Computed values

* clean titanium (0001) surface, ordered monolayer of the thiol C12H26S (R-SH → RS* + ½ H2, R = dodecyl), coverage 5.39 molecules nm⁻², 2 per surface cell: optB88-vdW on rev-vdW-DF2 geometries (remark: not checked against measurements; r2SCAN+rVV10's magnetism here may be an artefact; without spin, though the layer may be magnetic) energy of reaction per attached molecule starting from the unfunctionalised substrate and the gas (negative if downhill) -4.14 eV
* monolayer of MoS₂ with S replaced by F at 8.6 per nm², recoil ejection of MoF from the surface, outward-normal kick to the whole MoF group incl. shared ligands, 3 Mo-S, 2 Mo-F and 2 F-Mo bonds to the surface, Mo 1.90 Å below the highest atom, 1.40 nm² cell, 0 K: r2SCAN+rVV10 on r2SCAN geometries (remark: not checked against measurements) ΔE for removal of neutral MoF to infinity (all atoms frozen) 9.99 eV
* Si₃₀B₈O₇₂ model of borosilicate glass with four B for every 15 Si, reaction Si-O + NH3 → Si-NH2 + H-O of one molecule with one Si-O bond, encounter complex before reaction at one typical 1.61 Å bond, first shell of attacked Si: 4 O, of departing O: 2 Si, angle at O 153°: r2SCAN+rVV10 (remark: the glass is a bond-switching model; other bonds change too) Si···O separation of the attacked centre and the leaving atom 1.61 Å, distance between the attacked Si and the N of the molecule 4.65 Å, internuclear distance r from the transferred H to the N of the attacking molecule 1.02 Å, r(leaving O···transferred H) 4.32 Å
* RhCl(CO)₂* → RhCl(CO)* + CO* on CH₃-precovered Rh(211) (7.5 CH₃/nm²), simulation cell of 1.07 nm² in the surface plane: optB88-vdW//rev-vdW-DF2 (remark: the same calculation in rev-vdW-DF2 missed its lab check on clean surfaces' barriers; the layer rearranges into a higher form than its reference, and a lower one may exist) activation barrier relative to the adsorbed reactant 0.45 eV, transition-state level on the energy profile, with the gas-phase reactant as zero -1.25 eV, transition-state destabilisation relative to the clean surface, both energies referenced to the gas (positive = less stable) 3.02 eV
* MoC (space group P-6m2, no. 187), vanadium diffusion via vacancies, on the Mo sublattice, in a pair with one Mo vacancy: optB86b-vdW on r2SCAN geometries (remark: not checked against measurements; activation energies built on it missed their lab check) migration barrier within the (001) plane 2.93 eV, upper bound on the barrier to 3D long-range migration, Em 3.35 eV, highest saddle-point energy for solute jumps, relative to the most stable solute–vacancy pair 2.37 eV
* amorphous In-Ga-Zn-O (In:Ga:Zn = 3:2:1), In atom (bonded to 6 O; 3.53 Å from the defect) at an O vacancy with one H 2.8 Å away (charge -1; as H on metal; the missing O was bonded to 4 In; the metals nearest to the vacant site are In at 1.7 Å, In at 2.0 Å, In at 2.2 Å, In at 2.4 Å and Ga at 3.4 Å): LAK on r2SCAN geometries (remark: such values missed their lab check, which had only other elements; a learned potential made the glass; it may ionize in a larger cell; metals trap two of the electrons, and in HSE06 such forms are almost never as stable as charge +1; the sign means little, as η is near 1) ¹¹⁵In NMR quadrupolar coupling parameter C_Q 154 MHz
* H-terminated Ge(111) (one H per surface Ge atom), ordered monolayer of the alkene C20H40 (Ge-H* + R-CH=CH2 → Ge-CH2CH2R*, R = octadecyl), coverage 3.61 molecules nm⁻², 1 per surface cell: rev-vdW-DF2 (remark: this kind of calculation missed its lab check) monolayer thickness (top atom of the uncoated surface to top atom of the molecules, excluding H) 17.0 Å
* zinc-blende ZnS, Ti_Zn center, overall spin moment 1 μB when the defect charge is +1, 2 μB when it is 0: HSE (remark: such barriers missed their lab check, and real ones can be far lower) classical thermal barrier for electron capture from the 1D configuration-coordinate model, starting charge state +1 0.92 eV, activation barrier for capture of an electron at charge +1, Marcus model 0.83 eV, classical barrier to hole trapping by the defect in charge state 0, from configuration-coordinate curves 1.57 eV, Marcus barrier for hole capture in charge state 0 1.47 eV
* monoclinic HfO₂ (space group P2₁/c, no. 14), nearest-neighbor Hᵢ–W_Hf pair, spin magnetic moments of 2 and 1 μB in charge states -1 and -2, respectively, metastable in charge state -1: DD-r2SCAN (-/2-) defect level above the top of the valence band 5.53 eV, (-/2-) defect level below the bottom of the conduction band 1.05 eV
* proton bound to O at the head-to-tail 90° domain wall on (011) in polar orthorhombic (Pca21) Hf0.5Zr0.5O2, a twin that exchanges b and c, by the operation (a,c,b), cations ordered in planes that alternate along a, charge +1, defect at (0.25, 0.75, 0.75) of the non-polar parent's cell, 3-fold O site, one defect per 75 Å² of wall, wall moving with oxygen staying in its cation tetrahedron: r2SCAN+rVV10 (remark: not checked against measurements; the periodic cell distorts the wall's potential step; the wall slides freely from some places; uncorrected for its images' field, which can attract the wall) largest overall uphill energy for the domain wall to get past the defect, easier of the two directions 0.434 eV, highest overall energy barrier for domain-wall motion past the defect in the harder direction 0.652 eV
* gas-phase ion-pair formation e⁻ + SiF(NMe2)3 → SiF(NMe2)2⁻ + NMe2⁺ (rearranged) + e⁻: B2GP-PLYP-D3(BJ)//ωB97X-D3(BJ) (remark: not checked against measurements) Eth (thermochemical, 0 K) 8.84 eV
* reaction Hf(CH3)Cp2* → Hf(CH3)(Cp)* + (Cp)* on Hf/N-terminated HfN(100): harmonic transition-state theory on r2SCAN+rVV10//rev-vdW-DF2 (remark: the same calculation in rev-vdW-DF2 missed its lab check on barriers) decadic logarithm of the forward rate coefficient in s⁻¹ at 200 °C 3.1, decadic logarithm of the forward rate coefficient in s⁻¹ at 300 °C 4.9, decadic logarithm of the forward rate coefficient in s⁻¹ at 400 °C 6.3, common logarithm of the rate constant of the back reaction in s⁻¹ per site, at 300 °C and unit coverages -5.0